At the DFT-r2SCAN level, Cd16MnSi15N32 in P1 shows a density of 5.92 g/cc, an energy relative to the most stable decomposition products of 46 meV atom⁻¹ and a cohesive energy of 4.48 eV atom⁻¹. At the DFT-r2SCAN level, inverse spinel magnesium gallium oxide in Imma shows a density of 5.35 g/cc, an energy relative to the most stable decomposition products of 6 meV atom⁻¹ and a cohesive energy of 5.07 eV atom⁻¹. As measured, MgGa2O4 (spinel, Fd-3m) has a density of 5.298 g/cm³ (X-ray density). At the r²SCAN+rVV10 level, beryllium arsenide in P42/nmc (nonmagnetic calculation) shows a density of 3.98 g/cc and a cohesive energy of 3.73 eV atom⁻¹. At the DFT-r2SCAN level, Zr16Ta8CuC16 in P-1 (nonmagnetic calculation) shows a density of 8.72 g/cc, a cohesive energy of 7.59 eV atom⁻¹ and a density of states at the Fermi level of 0.317 per eV per atom. At the r²SCAN+rVV10 level, Sc6RuBi2 in P-62m shows a density of 6.35 g/cc, an energy relative to the most stable decomposition products of 5 meV atom⁻¹, a cohesive energy of 4.73 eV atom⁻¹ and a density of states at the Fermi level of 0.71 per eV per atom. According to DFT-r2SCAN, In6ReO12 in R-3 has a density of 7.57 g/cc, an energy relative to the most stable decomposition products of 42 meV atom⁻¹ and a cohesive energy of 4.71 eV atom⁻¹. According to DFT-r2SCAN, Zr2Ir6B in Fm-3m has a density of 17.01 g/cc, an energy relative to the most stable decomposition products of -130 meV atom⁻¹, a cohesive energy of 7.57 eV atom⁻¹ and a density of states at the Fermi level of 0.36 per eV per atom. According to DFT-r2SCAN, ZrP2O6F2 in P-3m1 has a density of 3.04 g/cc, an energy relative to the most stable decomposition products of -28 meV atom⁻¹ and a cohesive energy of 5.78 eV atom⁻¹. At the DFT-r2SCAN level, Zr2CuAl5 in Pbam shows a density of 4.77 g/cc, an energy relative to the most stable decomposition products of 1 meV atom⁻¹, a cohesive energy of 4.68 eV atom⁻¹ and a density of states at the Fermi level of 0.26 per eV per atom. At the DFT-r2SCAN level, La2Mn2Si2N in C2/m shows a density of 5.79 g/cc, an energy relative to the most stable decomposition products of 35 meV atom⁻¹, a cohesive energy of 4.92 eV atom⁻¹ and a density of states at the Fermi level of 0.28 per eV per atom. According to DFT-r2SCAN, MnInSi in I4/mmm has a density of 6.58 g/cc, an energy relative to the most stable decomposition products of 159 meV atom⁻¹, a cohesive energy of 3.49 eV atom⁻¹ and a density of states at the Fermi level of 0.62 per eV per atom. At the DFT-r2SCAN level, Y4BeI5 in C2/m shows a density of 4.96 g/cc, an energy relative to the most stable decomposition products of 1 meV atom⁻¹, a cohesive energy of 3.81 eV atom⁻¹ and a density of states at the Fermi level of 0.33 per eV per atom. At the rev-vdW-DF2 level, Ca2Cu in Pnma shows a density of 2.70 g/cc, an energy relative to the most stable decomposition products of -6 meV atom⁻¹ and a density of states at the Fermi level of 0.74 per eV per atom. According to DFT-r2SCAN, tricalcium tellurate in R-3 has a density of 4.06 g/cc, an energy relative to the most stable decomposition products of -75 meV atom⁻¹ and a cohesive energy of 5.18 eV atom⁻¹. According to DFT (LDA), TaNb4Se2S2 in C2/m has a density of 8.33 g/cc, an energy relative to the most stable decomposition products of 7 meV atom⁻¹ and a density of states at the Fermi level of 0.46 per eV per atom. According to DFT-r2SCAN, Mg2CdTe3 in Cc has a density of 4.39 g/cc, an energy relative to the most stable decomposition products of 2 meV atom⁻¹ and a cohesive energy of 2.78 eV atom⁻¹. According to DFT-r2SCAN, Sn6SiO8 in P63mc has a density of 5.24 g/cc, an energy relative to the most stable decomposition products of 45 meV atom⁻¹ and a cohesive energy of 4.81 eV atom⁻¹. According to DFT-r2SCAN, ZnBe3Te4 in I-42m has a density of 5.20 g/cc, an energy relative to the most stable decomposition products of 10 meV atom⁻¹ and a cohesive energy of 3.22 eV atom⁻¹. At the DFT-r2SCAN level, Ba3ThRu2O9 in C2/c shows a density of 7.22 g/cc, an energy relative to the most stable decomposition products of 32 meV atom⁻¹ and a cohesive energy of 5.92 eV atom⁻¹. According to DFT-r2SCAN, Ca3Pd2 in R-3 has a density of 4.27 g/cc, an energy relative to the most stable decomposition products of -18 meV atom⁻¹, a cohesive energy of 3.51 eV atom⁻¹ and a density of states at the Fermi level of 0.37 per eV per atom. According to DFT-r2SCAN, BaGaF5 in P212121 has a density of 5.14 g/cc, an energy relative to the most stable decomposition products of -77 meV atom⁻¹ and a cohesive energy of 4.85 eV atom⁻¹. According to DFT-PBEsol, V6GeSi in Pm-3 has a density of 6.60 g/cc, an energy relative to the most stable decomposition products of -1 meV atom⁻¹ and a density of states at the Fermi level of 1.69 per eV per atom. At the DFT-r2SCAN level, Zr4NiP in P4/mcc shows a density of 6.78 g/cc, an energy relative to the most stable decomposition products of 84 meV atom⁻¹, a cohesive energy of 5.83 eV atom⁻¹ and a density of states at the Fermi level of 0.84 per eV per atom. At the DFT-r2SCAN level, LaMgSb2 in P4/nmm shows a density of 5.96 g/cc, an energy relative to the most stable decomposition products of 77 meV atom⁻¹, a cohesive energy of 3.60 eV atom⁻¹ and a density of states at the Fermi level of 0.37 per eV per atom. At the DFT-r2SCAN level, Al4GeC4 in P63mc shows a density of 3.64 g/cc, an energy relative to the most stable decomposition products of 118 meV atom⁻¹ and a cohesive energy of 5.47 eV atom⁻¹. At the DFT-r2SCAN level, AuBi2 in C2/c shows a density of 11.15 g/cc, an energy relative to the most stable decomposition products of 45 meV atom⁻¹, a cohesive energy of 2.63 eV atom⁻¹ and a density of states at the Fermi level of 0.32 per eV per atom. According to PBE0, Ca7BiZr8(BO3)16 in P-1 has a density of 3.88 g/cc and an energy relative to the most stable decomposition products of 36 meV atom⁻¹. At the r²SCAN+rVV10 level, HoBiS3 in Pnma shows a density of 6.82 g/cc and an energy relative to the most stable decomposition products of 48 meV atom⁻¹. According to DFT-r2SCAN, ScCo4Zn8 in I4/mmm has a density of 7.55 g/cc, an energy relative to the most stable decomposition products of 8 meV atom⁻¹, a cohesive energy of 2.82 eV atom⁻¹ and a density of states at the Fermi level of 0.41 per eV per atom. At the r²SCAN+rVV10 level, LiPdAg3 in I4mm shows a density of 9.43 g/cc, an energy relative to the most stable decomposition products of 39 meV atom⁻¹, a cohesive energy of 3.23 eV atom⁻¹ and a density of states at the Fermi level of 0.25 per eV per atom. According to DFT-PBEsol, Ni2HfSi in Pnma has a density of 10.16 g/cc, an energy relative to the most stable decomposition products of 50 meV atom⁻¹ and a density of states at the Fermi level of 0.49 per eV per atom. At the DFT-r2SCAN level, ErNi4Ge in Cmmm shows a density of 9.73 g/cc, an energy relative to the most stable decomposition products of -29 meV atom⁻¹ and a density of states at the Fermi level of 0.63 per eV per atom.